DFT results

1. ordered Ga0.75Al0.25P0.5As0.5 (P-4m2, no. 115): DFT-PBEsol computed smallest direct gap 1.150 eV
2. cubic SnTe, +2% biaxial strain in the (110) plane, other dimensions held: PET-MAD-S 1.6 (machine-learned potential) ΔE vs. the undeformed cell 6.810 meV atom⁻¹, average in-plane stress (tensile positive) 1.630 GPa
3. sinoite (Si2N2O), +0.5% biaxial strain in the (001) plane: PBE0@PBE computed band gap 7.07 eV
4. C3Si (P-4m2, no. 115), +1% biaxial strain in the (001) plane: RPBE ΔE vs. the undeformed cell 2.818 meV atom⁻¹, average in-plane stress (tensile positive) 5.557 GPa